Simulation summary

At the r²SCAN level, a (001)-oriented Ir2RhAl8 surface (No. 71) (11.4 Å thick film) shows a work function Φ of 4.66 eV.
At the HISS level, the (10-10) surface of Y6MnSn2 (P-62m) (14.0 Å film) shows a work function Φ of 3.13 eV.
At the GGA-PBEsol level, a slab model of the (110) surface of TiRuIrAl (t ≈ 11 Å, outermost Al atoms replaced with Ga) shows a work function Φ of 4.60 eV.
According to GGA-PBEsol, a (100)-oriented UVC2 surface (No. 62) (13.8 Å thick film) has a work function Φ of 3.52 eV.
According to BEEF-vdW, a (010)-oriented LiAg3Ru2O6 surface (No. 12) (4.4 Å thick film) (remark: doubtful) has a work function Φ of 5.68 eV.
According to r²SCAN, a (11-20)-oriented Rh2Co5Ni surface (No. 160) (6.4 Å thick film) has a work function Φ of 4.44 eV.
According to optB88-vdW, a (10-10)-oriented Ti3W3Al2 surface (No. 155) (4.1 Å thick film) has a work function Φ of 4.05 eV.
At the LDA level, a (100)-oriented PtAl3 surface (No. 62) (3.4 Å thick film) shows a work function Φ of 4.73 eV.